First-principles data

* Si hopping along CH2(for O)-Si⁴⁺-O at a Si(001)/SiO2 interface, model A (around 19: Si-O-Si 144° and 155°): PET-MAD (a learned potential) formation energy relative to the atom in crystalline Si 3.39 eV, energy change in the hop 0.733 eV
* a Σ7 twist (0001) grain boundary in Ru with O in hole 1 and S for its roomy atom: r²SCAN (CP2K, on a learned potential's structure) specific resistance 0.6325 fΩ m²
* surface oxygen on a monolayer Ru film on Pt(111) after 25 × 10⁻⁶ Torr·s of O$_2$ at 450 K: kinetic Monte Carlo on r²SCAN (VASP) oxygen coverage 0.42 ML
* O migration along the O-Si⁴⁺-O path in a-SiO$_2$ (model A, site 123, Si-O-Si angles 155° and 147°): r²SCAN (VASP, on a learned potential's structure) energy change in the hop 0.0482 eV, migration barrier 1.64 eV
* oxygen on a monolayer of Co on Pd(111) at -2.5% strain: r²SCAN (VASP) O adsorption energy at 1/4 ML -3.20 eV, O adsorption energy from 1/4 to 1/2 ML -2.51 eV, change in work function at 1/4 ML 0.65 eV, upright O vibration at 1/4 ML 470 cm⁻¹
* Σ5 (100) twist grain boundary in Cu (structure 2) with a vacancy at the tight site in a 2-fold supercell: PET-MAD (a learned potential) segregation energy per defect -0.211 eV, boundary energy 1.29 J/m², excess volume 0.510 Å
* N migration along Si²⁺-B-Si⁴⁺ (B substituting for O) at the Si(001)/SiO$_2$ interface under +7.0% strain (model B, across site 32, Si-O-Si angle 168°): PET-MAD (a learned potential) energy change in the hop -0.306 eV, migration barrier 2.55 eV
* O/W(110) system at an applied strain of +3%: the mean of r²SCAN and BEEF-vdW O adsorption energy at 1/4 ML -4.23 eV, O adsorption energy from 1/4 to 1/2 ML -4.18 eV, O adsorption energy from 1/2 to 1 ML -3.66 eV, upright O vibration at 1/4 ML 483 cm⁻¹, energy of swapping the top two layers under oxygen 0.00 eV/atom
* Ga for Si in plane 4 (site 1, with 1 Ge and 3 Si as neighbours) at a contact of amorphous Ti0.33(Si,Ge)0.67 on Si0.5Ge0.5, sample 2: a tunnelling model on r²SCAN (VASP, unrelaxed, k points: 4) log10 of the contact resistivity in Ω cm² -9.41
* fluorine-decorated Σ17(410) boundary in cobalt (second structure, solute atoms inserted in cavities 1 and 3): PET-OMATPES (a learned potential) segregation energy per defect -2.54 eV, boundary energy -1.47 J/m², excess volume 0.998 Å
* Si¹⁺–O–Si⁴⁺ pathway for silicon migration (across 28, Si–O–Si angle of 150°) in model A of the interface between (110) silicon and SiO$_2$: r²SCAN (CP2K, relaxed) formation energy relative to the atom in crystalline Si 2.08 eV, energy change in the hop 1.34 eV
* Σ19(116) grain boundary in Cu, second form, with Si in hole 1 and Si in hole 2 and H in hole 3: PET-MAD (a learned potential) segregation energy per defect 0.182 eV, boundary energy 1.04 J/m², excess volume 0.839 Å